Computed values

zinc-blende CdTe (#216) | PBE+D3(BJ) | shear modulus (Hill average) 12.47 GPa | Young's modulus (Hill average) 33.91 GPa | elastic constant C11 49.96 GPa | elastic constant C12 35.35 GPa | elastic constant C44 17.85 GPa; vs experimental value: shear modulus 14.2 GPa, Young's modulus 37 GPa (zincblende), C11 53.3 GPa (cubic, single crystal, 300 K, ultrasonic or resonance frequency), C12 37 GPa (zincblende), C44 19.9 GPa (cubic, single crystal)
PtHfSi (#216) | MACE-MPA-0 (machine-learned potential) | shear modulus (Hill average) 62.92 GPa | Young's modulus (Hill average) 169.8 GPa | elastic constant C11 256.8 GPa | elastic constant C12 153.0 GPa | elastic constant C44 71.60 GPa | Poisson's ratio (Hill average) 0.349
Ti$_3$NbSi$_4$ (#47) | PET-MAD-S 1.6 (machine-learned potential) | shear modulus (Hill average) 55.56 GPa | Young's modulus (Hill average) 146.8 GPa | Poisson's ratio (Hill average) 0.321 | longitudinal speed of sound in a polycrystal 6.565 km/s | transverse speed of sound in a polycrystal 3.373 km/s | elastic Debye temperature 457.8 K
2H-SiC (P63mc) | optB88-vdW | shear modulus (Hill average) 188.2 GPa | Young's modulus (Hill average) 435.6 GPa | elastic constant C11 497.0 GPa | elastic constant C12 97.77 GPa | elastic constant C13 44.27 GPa; vs experimental value: SiC (phase not stated): shear modulus 168.3 GPa (298 K, sample density 3.128 g/cm3), Young's modulus 430 GPa (fibre)
hexagonal GaS | PBE+D3(BJ) | shear modulus (Hill average) 21.53 GPa | Young's modulus (Hill average) 53.73 GPa | energy relative to the R-3m structure -4.52 meV/atom | Poisson's ratio (Hill average) 0.248
Al$_2$GaScN$_4$ (#6) | PET-MAD-S 1.6 (machine-learned potential) | shear modulus (Hill average) 88.73 GPa | Young's modulus (Hill average) 229.0 GPa
In$_5$AuS$_8$ (#216) | PET-MAD-S 1.6 (machine-learned potential) | shear modulus (Hill average) 21.70 GPa | Young's modulus (Hill average) 59.22 GPa | elastic constant C11 88.30 GPa | elastic constant C12 65.35 GPa | elastic constant C44 33.19 GPa | Poisson's ratio (Hill average) 0.365
cubic perovskite TiBaO$_3$ | PBEsol | shear modulus (Hill average) 116.4 GPa | Young's modulus (Hill average) 287.0 GPa | elastic constant C11 318.2 GPa | elastic constant C12 109.2 GPa | elastic constant C44 125.1 GPa; vs experimental value: Young's modulus 120 GPa (cubic, ceramic, above Tc), C11 214 GPa (cubic), C12 140 GPa (cubic), C44 119 GPa (cubic); TiBaO3 (tetragonal, P4mm): shear modulus 67 GPa (polycrystal, 293 K)